Computed values

Calculations on a missing Sb atom (v_Sb) in zinc-blende GaSb with r²SCAN (remark: v_Sb can rearrange into a lower defect) yield a metastable ε(+/0) − Ev of 0.27 eV.

With HSE06, we obtain for the F–Sr complex (F_O–Sr_La) in hexagonal La2O3 a metastable ε(-/2-) − Ev of 4.56 eV and a metastable Ec − ε(-/2-) of 0.75 eV.